At the r²SCAN shifted to the HSE06 gap level, AcFH₂ (#194) shows a refractive index at long wavelengths of 1.96, an electronic permittivity of 3.86, a refractive index at 589 nm of 2.03, a birefringence at long wavelengths of 0.128, a birefringence at 589 nm of 0.155 and a Abbe number of 21.

According to r²SCAN+rVV10 shifted to the HSE06 gap, C₂HCsN₈ (#7) has a refractive index at long wavelengths of 1.75, an electronic permittivity of 3.07, a refractive index at 589 nm of 1.79, a birefringence at long wavelengths of 0.200, a birefringence at 589 nm of 0.218 and a Abbe number of 33.

According to r²SCAN+U shifted to the HSE06 gap, Cr₂O₁₃Ti₅ (#2) has a refractive index at long wavelengths of 2.37, an electronic permittivity of 5.62, a refractive index at 589 nm of 2.48, a birefringence at long wavelengths of 0.147, a birefringence at 589 nm of 0.161 and a Abbe number of 15.

According to r²SCAN+rVV10 shifted to the HSE06 gap, LiSe₃TlZr (#11) has a refractive index at long wavelengths of 2.91, an electronic permittivity of 8.49, a refractive index at 589 nm of 3.69, a birefringence at long wavelengths of 0.223, a birefringence at 589 nm of 1.227 and an onset of direct absorption at 1 per μm of 1.71 eV.

At the r²SCAN shifted to the HSE06 gap level, NaVN2 (I-42d) shows a refractive index at long wavelengths of 2.75, an electronic permittivity of 7.58, a refractive index at 589 nm of 3.24, a birefringence at long wavelengths of 0.153, a birefringence at 589 nm of 0.205 and an onset of direct absorption at 1 per μm of 2.55 eV.

According to r²SCAN shifted to the HSE06 gap, KO₄OsSr (#107) has a refractive index at long wavelengths of 2.41, an electronic permittivity of 5.80, a refractive index at 589 nm of 2.77, a birefringence at long wavelengths of 0.321, a birefringence at 589 nm of 0.691 and an onset of direct absorption at 1 per μm of 2.65 eV.

According to r²SCAN shifted to the HSE06 gap, Ba₂KNpO₅ (#71) has a refractive index at long wavelengths of 1.87, an electronic permittivity of 3.50, a refractive index at 589 nm of 1.91, a birefringence at long wavelengths of 0.080, a birefringence at 589 nm of 0.084 and a Abbe number of 33.

At the r²SCAN shifted to the HSE06 gap + SOC level, K2Pt (Fm-3m) shows a refractive index at long wavelengths of 2.34, an electronic permittivity of 5.50, a refractive index at 589 nm of 3.01, an onset of direct absorption at 1 per μm of 1.89 eV, a theoretical onset above band gap of 0.08 eV and an onset of direct absorption at 10 per μm of 2.17 eV.

According to r²SCAN+rVV10 shifted to the HSE06 gap, ordered Cs₀.₅K₁.₅Se (#26) has a refractive index at long wavelengths of 1.92, an electronic permittivity of 3.69, a refractive index at 589 nm of 2.02, a birefringence at long wavelengths of 0.014, a birefringence at 589 nm of 0.018 and a Abbe number of 12.

At the r²SCAN shifted to the HSE06 gap level, GdIO₄Sb₂ (#123) shows a refractive index at long wavelengths of 2.61, an electronic permittivity of 6.83, a refractive index at 589 nm of 2.97, a birefringence at long wavelengths of 0.142, a birefringence at 589 nm of 0.244 and an onset of direct absorption at 1 per μm of 2.01 eV.

At the r²SCAN+rVV10 shifted to the HSE06 gap level, Na2LaBiTe4 (P2/m) shows a refractive index at long wavelengths of 3.03, an electronic permittivity of 9.20, a refractive index at 589 nm of 3.75, a birefringence at long wavelengths of 0.250, a birefringence at 589 nm of 0.568 and an onset of direct absorption at 1 per μm of 2.18 eV.

According to r²SCAN shifted to the HSE06 gap, Am2Hf2O7 (Fd-3m) has a refractive index at long wavelengths of 2.07, an electronic permittivity of 4.30, a refractive index at 589 nm of 2.14, a Abbe number of 17, an onset of direct absorption at 1 per μm of 3.14 eV and a theoretical onset above band gap of 0.16 eV.

At the r²SCAN+rVV10 shifted to the HSE06 gap level, AgPaTe₃Tl (#63) shows a refractive index at long wavelengths of 2.90, an electronic permittivity of 8.43, a refractive index at 589 nm of 3.25, a birefringence at long wavelengths of 0.129, a birefringence at 589 nm of 0.211 and an onset of direct absorption at 1 per μm of 2.07 eV.

At the r²SCAN+rVV10 shifted to the HSE06 gap level, C₁₂H₁₁ClN₄O₂Pd (#12) shows a refractive index at long wavelengths of 2.00, an electronic permittivity of 4.01, a refractive index at 589 nm of 2.17, a birefringence at long wavelengths of 0.554, a birefringence at 589 nm of 0.531 and an onset of direct absorption at 1 per μm of 2.39 eV.

At the r²SCAN shifted to the HSE06 gap level, IrO₉P₃ (#9) shows a refractive index at long wavelengths of 1.72, an electronic permittivity of 2.95, a refractive index at 589 nm of 1.74, a birefringence at long wavelengths of 0.040, a birefringence at 589 nm of 0.045 and a Abbe number of 48.

At the r²SCAN+rVV10 shifted to the HSE06 gap level, CrRb₄S₄ (#137) shows a refractive index at long wavelengths of 1.95, an electronic permittivity of 3.81, a refractive index at 589 nm of 2.11, a birefringence at long wavelengths of 0.030, a birefringence at 589 nm of 0.076 and an onset of direct absorption at 1 per μm of 2.45 eV.